Calculated properties

- intermetallic HfTaNbRu3 (P4mm): HSE06 (remark: doubtful: it includes the strain energy of another functional's geometry) ΔH_f -0.58 eV per atom
- beryllium magnesium oxide (BeMg2O3) (Imm2): HSE06 theoretical minimum vertical band gap 5.856 eV